{"formula": "AlCu3Y2Zn4", "sg": "P-4m2", "xc": "r2SCAN", "a-axis length [Å]": 4.006, "c [Å]": 10.59}
{"formula": "As7Ga2In5", "sg": "R3m", "xc": "HSE06", "calculated widest band gap in the vicinity of the Fermi level [eV]": 0.353, "calculated E_LUMO − E_HOMO [eV]": 0.353}